First-principles data

compound & symmetry & method & average volume per atom [Å³/atom] \\
\hline
NaSrCo$_2$F$_7$ & Imma & DFT-r2SCAN & 13 \\
MgCrF$_3$ & Pm$\bar{3}$m & DFT-r2SCAN & 12 \\
Hf4TaNb3O18 & P1 & r2SCAN+rVV10 & 10 \\
ReNiB & Pnma & DFT-r2SCAN & 10 \\